Calculated properties

PdF2 (Pbca) was studied in rev-vdW-DF2 (remark: open d shells are described poorly without a U), where its energy change on transforming this structure into a P42/mnm polymorph equals 0.005 eV per atom.